{"formula": "theta-Al2O3", "case": "hydrogen interstitial, net magnetization 0 μB (q = +1), 1 μB (q = 0)", "xc": "r²SCAN", "remark": "one charge is never the lowest (negative U); from an extrapolated curve; such barriers missed their lab check, and real ones can be far lower", "classical electron capture barrier at charge +1 from the configuration coordinate diagram [eV]": 0.38, "activation barrier for capture of an electron at charge +1, Marcus model [eV]": 0.37, "Marcus barrier for valence-band hole capture by the 0 charge state [eV]": 0.07}
{"formula": "4H-SiC", "sg": "P63mc", "case": "Mg on Si's site next to a vacancy of Si, on the hexagonal site of Si and the quasi-cubic site of Si, net spin 2 μB at charge -2 and 3 μB at charge -3", "xc": "DD-r2SCAN", "remark": "the same atoms are lower as another defect; the spin is unsure; may be a broken-symmetry spin state; the pair isn't bound at some charges; such barriers missed their lab check, and real ones can be far lower", "classical electron capture barrier at charge -2 from the configuration coordinate diagram [eV]": 0.92, "activation barrier for capture of an electron at charge -2, Marcus model [eV]": 0.83}
{"formula": "CdTe", "case": "chromium atom occupying a cadmium lattice site, net magnetization 4 μB (q = 0), 5 μB (q = -1)", "xc": "r²SCAN", "remark": "the carrier changes its orbital on the way; such barriers missed their lab check, and real ones can be far lower", "classical electron capture barrier at charge 0 from the configuration coordinate diagram [eV]": 0.00, "activation barrier for capture of an electron at charge 0, Marcus model [eV]": 0.00, "Marcus barrier for valence-band hole capture by the -1 charge state [eV]": 1.43}
{"formula": "HfO2", "sg": "Pca21", "case": "oxygen interstitial, net magnetization 0 μB (q = 0), 1 μB (q = -1)", "xc": "r²SCAN", "remark": "a lower electronic state was found; one charge is never the lowest (negative U); from an extrapolated curve; such barriers missed their lab check, and real ones can be far lower", "classical electron capture barrier at charge 0 from the configuration coordinate diagram [eV]": 0.02, "activation barrier for capture of an electron at charge 0, Marcus model [eV]": 0.00, "Marcus barrier for valence-band hole capture by the -1 charge state [eV]": 0.09}
{"formula": "Si", "case": "carbon-cobalt pair (C_Si–Co_i), net magnetization 2 μB (q = +1), 1 μB (q = 0)", "xc": "HSE", "remark": "the pair isn't bound at some charges; such barriers missed their lab check, and real ones can be far lower", "classical electron capture barrier at charge +1 from the configuration coordinate diagram [eV]": 0.04, "activation barrier for capture of an electron at charge +1, Marcus model [eV]": 0.05, "Marcus barrier for valence-band hole capture by the 0 charge state [eV]": 0.03}
{"formula": "β-Ga2O3", "case": "calcium-vacancy pair (Ca_Ga–V_O), CN(O site) = 3 Ga at 1.91 Å on average, CN(Ga site) = 6 O at 2.00 Å on average, total moment 0 μ_B in the +1 charge state and 1 μ_B in the 0 charge state", "xc": "HSE", "remark": "one charge is never the lowest (negative U); one vibration describes it poorly; the host also self-traps holes; such barriers missed their lab check, and real ones can be far lower", "classical hole-capture energy barrier from the crossing of the configuration-coordinate curves, initial charge 0 [eV]": 0.62}
{"formula": "HfZrO4", "sg": "Pc", "case": "hafnium vacancy, net magnetization 0 μB (q = 0), 1 μB (q = -1)", "xc": "DD-r2SCAN", "remark": "the same atoms are lower as another defect; a lower electronic state was found; the carrier changes its orbital on the way; one vibration describes it poorly; the host also self-traps holes; such barriers missed their lab check, and real ones can be far lower", "classical hole-capture energy barrier from the crossing of the configuration-coordinate curves, initial charge -1 [eV]": 0.33, "Marcus barrier for valence-band hole capture by the -1 charge state [eV]": 0.19}
{"formula": "α-quartz SiO2", "case": "boron-copper pair (B_Si–Cu_i), net magnetization 1 μB (q = +1), 0 μB (q = 0)", "xc": "HISS", "remark": "from an extrapolated curve; such barriers missed their lab check, and real ones can be far lower", "classical hole-capture energy barrier from the crossing of the configuration-coordinate curves, initial charge 0 [eV]": 1.07}